First-principles data

Task: estimate the PW91 result for AlNi2PtCu4 (R-3m, no. 166).
Answer: density of states N(E) averaged over approximately EF ± 0.2 eV 0.502 states/eV per atom